First-principles data

CdSTe4 (Pmn21) by PBEsol -> mean density of states in a window of roughly ±0.4 eV centred on EF 0.549 states/eV per atom
Hf5GaSn3 (P63/mcm) by WC -> mean density of states in a window of roughly ±0.4 eV centred on EF 0.552 states/eV per atom
monoclinic ordered CoGe0.25Si0.75 (P21) by r²SCAN -> mean density of states in a window of roughly ±0.4 eV centred on EF 0.340 states/eV per atom
rhombohedral GaB12C2 (R-3m), -1.2% uniaxial strain along [0001] by PBE+D3 (remark: doubtful: the average over energy may be far from the value at the Fermi level itself, and can even change the other way) -> mean density of states in a window of roughly ±0.4 eV centred on EF 0.125 states/eV per atom
monoclinic CoNiCuAl3 (Pm), -2.25% biaxial strain in the (010) plane by PBE -> mean density of states in a window of roughly ±0.4 eV centred on EF 0.376 states/eV per atom, DOS spin polarization near EF -7.76 %, max. atomic spin moment ms 0.633 μ_B
rhombohedral Ru3Fe3S8 (R-3m) by revPBE -> mean density of states in a window of roughly ±0.4 eV centred on EF 0.997 states/eV per atom, DOS spin polarization near EF -19.72 %, max. atomic spin moment ms 1.971 μ_B
monoclinic Ta5Pt3Si8 (Pm), +2.25% biaxial strain in the (001) plane, other dimensions held by r²SCAN -> mean density of states in a window of roughly ±0.4 eV centred on EF 0.405 states/eV per atom, ΔE vs. the undeformed cell 17.28 meV per atom, average in-plane normal stress (+ tensile, − compressive) 7.449 GPa
Au3In5Sn3Sb (Amm2), -1.5% biaxial strain in the (001) plane by PBE -> mean density of states in a window of roughly ±0.4 eV centred on EF 0.415 states/eV per atom
hexagonal Nb2MoN3 (P-6m2) by PW91 -> mean density of states in a window of roughly ±0.4 eV centred on EF 0.364 states/eV per atom
SrCo2O3 (Cmmm), spins ferromagnetic by PBE -> mean density of states in a window of roughly ±0.4 eV centred on EF 0.852 states/eV per atom, DOS spin polarization near EF -69.03 %, max. atomic spin moment ms 1.455 μ_B
pyrite-type IrO2 by revPBE -> mean density of states in a window of roughly ±0.4 eV centred on EF 0.606 states/eV per atom, G_Hill 141.8 GPa, VRH-averaged elastic modulus E 365.9 GPa, elastic modulus C11 452.8 GPa, elastic modulus C12 209.7 GPa, elastic modulus C44 157.2 GPa
orthorhombic ordered Hf0.5Ti0.5VO4 (C222) by rSCAN -> mean density of states in a window of roughly ±0.4 eV centred on EF 0.407 states/eV per atom, DOS spin polarization near EF 99.57 %, max. atomic spin moment ms 1.053 μ_B